{"compound": "GaAl2N2P", "space_group": "P3m1", "system": "(11-20) surface, 8.3 Å film", "method": "r2SCAN", "electron affinity (EA) [eV]": 4.00}
{"compound": "RhCo2Fe5", "space_group": "I4/mmm", "method": "PBEsol", "E_mix (ref. Fe5Rh3 and Fe5Co3, both Im-3m) [meV per atom]": 20.81, "shear modulus (VRH average) [GPa]": 102.3, "Hill Young's modulus EH [GPa]": 264.8, "largest normal-mode wavenumber at the simulation cell's Brillouin-zone center [cm-1]": 326.7, "Poisson's ratio (Voigt–Reuss–Hill average)": 0.294, "speed of sound (longitudinal, polycrystalline) [km/s]": 6.263}